polar orthorhombic Hf0.5Zr0.5O2 (space group 29) with a cation-site Ti fraction of 12.5%, (001) film at -2% biaxial strain, one quasi-random Hf14Zr14Ti4O64 cell, lowest unconstrained path found for polarization reversal in 32 formula units; HSE06 on r2SCAN+rVV10 geometries; theoretical band gap (at the transition state) 4.7 eV